First-principles data

According to HSEsol+SOC, the (010) surface of Ga4AlP3Sb2 (Cm) (8.1 Å film) (remark: doubtful: it includes the strain energy of another functional's geometry) has an E_surf of 0.7 J/m^2.
At the PET-MAD-S 1.6 (machine-learned potential) level, the (100) surface of In5PAs4 (I4/mmm) (4.0 Å film) shows an E_surf of 0.5 J/m^2.
According to PBEsol+D3, the (1 0 0) face of SrCaHgAs2 (Cmc2_1) (8.7 Å thick film) (remark: doubtful: it includes the strain energy of another functional's geometry) has an E_surf of 1.2 J/m^2.
According to HSE06, the (0 1 0) face of Zr2Ta2MoC5 (Imm2) (4.5 Å thick film) (remark: doubtful: it includes the strain energy of another functional's geometry) has an E_surf of 1.7 J/m^2.